Simulation summary

1. Mg2NiGa in P6_3/mmc: r²SCAN ΔE_f -0.3 eV/atom
2. LuY2Ga3O9 in P6_3cm: r²SCAN ΔE_f -3.0 eV/atom
3. BaLu2ZnO5 in Pnma: r²SCAN ΔE_f -3.1 eV/atom
4. CaNiCo2O6 in R-3: r2SCAN+rVV10 ΔE_f -1.7 eV/atom
5. Nb2O5 in C2/m: HSE06 ΔE_f -2.7 eV/atom; vs experimental value: Nb2O5 (phase not stated): formation enthalpy = -1905 kJ/mol (298 K)
6. CsIn(TeO3)BrCl in P-1: HSE06 ΔE_f -1.4 eV/atom
7. ScTe3 in Cmcm: PBEsol ΔE_f -0.7 eV/atom
8. low-temperature orthorhombic La2CuO4: r2SCAN+U ΔE_f -2.9 eV/atom
9. K2Ti3O7 in P2_1/m: r2SCAN+U ΔE_f -3.0 eV/atom
10. MgPdAs in F-43m: PBEsol ΔE_f -0.6 eV/atom
11. LiMgGeSi2N5 in P2_1: r²SCAN ΔE_f -1.0 eV/atom
12. Zr2CoNiGeSb in R3m: r²SCAN ΔE_f -0.8 eV/atom
13. Sc3O4 in Pm-3m: PBEsol ΔE_f -3.3 eV/atom
14. Na3BiSe3 in P213: r²SCAN ΔE_f -1.0 eV/atom
15. ZrNb2ON4 in Cmc21: SCAN ΔE_f -1.7 eV/atom
16. ordered LuBr2.5Cl0.5 in Pnc2: r²SCAN ΔE_f -2.1 eV/atom
17. CdBe3Se4 in Pmn21: HSE06 ΔE_f -0.8 eV/atom
18. ordered W0.25Mo0.75Te2 in R3m: r2SCAN+rVV10 ΔE_f -0.2 eV/atom
19. In2SnTa2O6 in C2/m: r2SCAN+rVV10 ΔE_f -2.2 eV/atom
20. ZrIr in Cmcm: r²SCAN ΔE_f -1.0 eV/atom
21. Y2Sc2Te3Se2S2 in P2/m: r²SCAN ΔE_f -1.7 eV/atom
22. Lu2Ge3O9 in P2_13: r2SCANh ΔE_f -2.6 eV/atom
23. LiCaLuMg13Se15S in R3m: r²SCAN ΔE_f -1.6 eV/atom
24. Cu14ZnSi4 in I-42d: r²SCAN ΔE_f -0.1 eV/atom
25. Li3Ta2NbIr3Ga3 in P3m1: r2SCAN+rVV10 ΔE_f -0.6 eV/atom
26. Ca2InO(OH)3 in P-3m1: r²SCAN ΔE_f -1.9 eV/atom
27. ZnBe15O16 in P-4m2: r²SCAN ΔE_f -2.9 eV/atom
28. Sc4As3Te in Cmmm: r²SCAN ΔE_f -1.5 eV/atom
29. Si4C4O in P-3m1: r²SCAN ΔE_f -0.6 eV/atom
30. SbBrF2 in Pca21: r2SCAN+D4 ΔE_f -1.9 eV/atom
31. K2SnTeO6 in R3: HSE06 ΔE_f -1.5 eV/atom
32. Sn2OF2 in C2/m: HSEsol ΔE_f -1.9 eV/atom